{"formula": "monoclinic ordered Cd0.25Zn0.75Se0.25S0.5Te0.25", "sg": "Cm, #8", "xc": "PBEsol", "electron band mass [m_0]": 0.10}
{"formula": "HfSiC2", "sg": "R3m", "xc": "SCAN+rVV10", "remark": "doubtful", "electron band mass [m_0]": 0.61}
{"formula": "Lu3Y2GaN6", "sg": "P-6m2", "xc": "HSE06", "remark": "doubtful", "electron band mass [m_0]": 0.35}
{"formula": "tetragonal Mg4CsPAs2", "sg": "P4/mmm, #123", "xc": "r2SCAN+D3(BJ)", "electron band mass [m_0]": 0.36}
{"formula": "CuAgZnGeS4", "sg": "I-4", "xc": "HSE06", "electron band mass [m_0]": 0.20}
{"formula": "K2NaLiZn2O4", "sg": "Cm", "xc": "PBEsol", "electron band mass [m_0]": 0.33}
{"formula": "LiLa2CuO2S2", "sg": "P-4m2", "xc": "r2SCAN", "remark": "doubtful", "electron band mass [m_0]": 0.65}
{"formula": "CuSbTe2", "sg": "Pnma", "xc": "PBEsol+D3(BJ)", "electron band mass [m_0]": 0.33}
{"formula": "Ti3Si4C7", "sg": "R3m", "xc": "HSE06", "electron band mass [m_0]": 0.78}
{"formula": "tetragonal ordered PbS0.75Se0.25", "sg": "I4/mmm, #139", "xc": "LDA", "electron band mass [m_0]": 0.14}
{"formula": "triclinic ordered K0.5Na0.5ICl2", "sg": "P-1, #2", "xc": "PBEsol", "electron band mass [m_0]": 0.92}
{"formula": "LiScIrSb", "sg": "F-43m", "xc": "LDA", "electron band mass [m_0]": 0.39}
{"formula": "Tl2HfZrS4Cl2", "sg": "Pm", "xc": "PBEsol", "remark": "doubtful", "electron band mass [m_0]": 0.80}
{"formula": "monoclinic HgZnCd4Se6", "sg": "Cm, #8", "xc": "SG4", "remark": "doubtful: the gap is so narrow that the bands may be inverted", "electron band mass [m_0]": 0.03}
{"formula": "KLuPo2", "sg": "P63/mmc", "xc": "SG4", "electron band mass [m_0]": 0.42}
{"formula": "monoclinic Lu4N2O3", "sg": "C2/m, #12", "xc": "PBEsol", "electron band mass [m_0]": 0.82}